{"compound": "wurtzite GaN", "space_group": "P63mc", "system": "Ru on Ga's site, net spin 0 μB at charge +1 and 1 μB at charge 0", "method": "HISS", "remark": "such values missed their lab check", "vertical transition energy for radiative electron capture, initial charge state +1 [eV]": 0.72, "vertical absorption energy for exciting an electron from the defect at charge 0 to the conduction band [eV]": 2.21, "E_em for hole capture at q = 0 (vertical, if radiative) [eV]": 1.84, "optical ionization energy (vertical) for hole detrapping from charge +1 [eV]": 3.34}
{"compound": "amorphous Al2O3 surface with an OH density of 7.2 nm⁻²", "system": "reaction O-H* + MoOF4 → O-MoOF3* + HF at a full inhibitor layer of bis(dimethylamino)dimethylsilane (bound by SiMe2(NMe2)2 + H* → SiC4H12N* + C2H7N; 1.8 per nm²), less one molecule per cell,, 1.11 nm² cell, gas at 10 Pa", "method": "transition-state theory on HSE06-D3(BJ)//r2SCAN+rVV10", "remark": "not checked against measurements; its electronic state is in doubt; one patch of a glass that a learned potential made; the slab has a lower form; with estimated vibrations", "log10 of the net rate per site in s⁻¹ at 250 °C, ignoring competing reactions": 4.2, "log10 of the net rate per site in s⁻¹ at 400 °C, ignoring competing reactions": 4.2, "log10 of the net rate per site in s⁻¹ at 550 °C, ignoring competing reactions": 4.0}
{"compound": "Os", "space_group": "P63/mmc", "system": "Mo on Os's site at the I2 stacking fault on (0001)", "method": "RPBE on r2SCAN geometries", "remark": "not checked against measurements; the reference site may not be converged", "ΔE_seg (site adjacent to the fault plane, nearest position, negative = segregation favored) [eV]": -0.024}
{"compound": "low-density amorphous structure of InGaZnO4 at 5.53 grams per cubic centimetre", "system": "mean spectrum of 8 random O atoms, defect-free, quenched sample 1, 1 eV broadening, energy scale calibrated to ZnO's measured peak", "method": "LAK with a full core hole on r2SCAN geometries", "remark": "such values missed their lab check; a learned potential made the glass", "O K-edge XANES onset energy at σ = 0.25 Mb [eV]": 531.65, "spectral centroid E_c of the oxygen K-edge absorption in the range 528 to 548 eV [eV]": 538.36, "E_peak of the O K-edge absorption (single peak) [eV]": 534.1}
{"compound": "monoclinic (P21/c) ZrO2 with Y on 6.25% and Ce on 3.12% of cation sites and compensating vacancies on 1.56% of O sites", "system": "stress-free, one quasi-random Zr29Y2CeO63 cell", "method": "DFT (LDA)", "remark": "not checked against measurements", "total energy relative to the ferroelectric orthorhombic phase (Pca21) [meV per formula unit]": -18.5}
{"compound": "gas-phase dissociative ionization e⁻ + RuMeF3 → RuMeF2 + F⁺ + 2 e⁻", "method": "PBE0-D3(BJ)//ωB97X-D3(BJ)", "remark": "not checked against measurements; a ground state's spin is unsure", "thermochemical onset at 0 K [eV]": 20.63}
{"compound": "wurtzite Zn0.67Mg0.33O doped with Y (8.33% of cation sites), charge-compensated by cation vacancies (4.17% of cation sites)", "system": "stress-free, one quasi-random Zn26Mg16Y4O48 cell", "method": "r2SCAN+rVV10", "remark": "not checked against measurements", "unit-cell dimension a [Å]": 3.266, "unit-cell parameter c [Å]": 5.166}
{"compound": "In-Zn-O in the amorphous phase (In:Zn at. ratio 1:1)", "system": "In atom (bonded to 6 O at 2.09 to 2.28 Å), defect-free, quenched sample 3", "method": "DFT (r2SCAN)", "remark": "such values missed their lab check, which had only other elements; a learned potential made the glass; the sign means little, as η is near 1", "C_Q(¹¹⁵In) [MHz]": -121, "electric field gradient asymmetry parameter": 0.96}
{"compound": "the gas-phase insertion WH2Cp2 + SiCl2 → WH(SiHCl2)Cp2", "method": "ωB97X-D3(BJ)", "entropy of activation at 298 K and 1 bar (singlet pathway, from separated reactants) [J/(mol K)]": -172.0, "zero-point energy correction to the activation enthalpy from separated reactants (singlet pathway) [kJ/mol]": 4.1}
{"compound": "C", "space_group": "No. 194", "system": "graphitic structure, in tension along [0001], other stresses relaxed", "method": "r2SCAN+rVV10", "separation of the neighboring carbon atoms pulled apart most under tensile loading to 0% strain [Å]": 1.417, "separation of the neighboring carbon atoms pulled apart most under tensile loading to 1% strain [Å]": 1.417, "separation of the neighboring carbon atoms pulled apart most under tensile loading to 2.5% strain [Å]": 1.418, "separation of the neighboring carbon atoms pulled apart most under tensile loading to 5% strain [Å]": 1.418, "separation of the neighboring carbon atoms pulled apart most under tensile loading to 7.5% strain [Å]": 1.418, "separation of the neighboring carbon atoms pulled apart most under tensile loading to 10% strain [Å]": 1.418}
{"compound": "wurtzite ZnO with Ca on 4.17% of the cation sites", "system": "stress-free, one quasi-random Zn46Ca2O48 cell", "method": "r2SCAN+rVV10", "remark": "not checked against measurements", "static dielectric constant perpendicular to c at fixed strain": 8.62, "static dielectric constant along c at fixed strain": 9.52}
{"compound": "free-standing Janus WSSe ML (2H) containing Cl at one Se site", "method": "r2SCAN+rVV10", "remark": "not checked against measurements", "neutral defect formation energy referenced to Cl2 gas and solid Se [eV]": 1.04}
{"compound": "a free-standing (100) film of 5 cation layers cut from brookite (Pbca) TiO2", "system": "indexed on a 9.2 × 5.4 × 5.1 Å cell, bare", "method": "r2SCAN+rVV10", "remark": "not checked against measurements; the k-mesh can miss a band edge", "EA (bulk band edge, higher-vacuum-level surface) [eV]": 5.47, "bulk-based EA of the surface with the lower E_vac [eV]": 5.31}
{"compound": "OH⁻-induced rupture of the Si–Cl bond of Si(OH)3-Cl in aqueous media", "system": "3 further explicit waters, etchant at 1 mol/L, direct path with no adduct", "method": "r2SCAN-D4/SMD//B3LYP-D4", "remark": "this method missed its lab check; the change with temperature is unreliable", "log10(k_Eyring/s⁻¹) per bond at 80 °C with 1 mol/L etchant": 6.7}
{"compound": "the gas-phase dissociation Bi(NMe2)2 → Bi(NMe2) + NMe2", "method": "CCSD(T)//ωB97X-D3(BJ)", "remark": "not checked against measurements; a ground state's spin is unsure", "BDE at 0 K [eV]": 1.45}
{"compound": "a rearranged form of amorphous SiO2 with OH, after adsorbing 4.1 HF per nm²", "system": "1.45 nm² cell", "method": "HSE06//r2SCAN+rVV10", "remark": "a rebuilt layer, which a real surface needn't reach; one patch of a glass that a learned potential made", "vacuum level shift relative to the unmodified surface, referenced to the electrostatic potential deep in the slab [eV]": 0.27}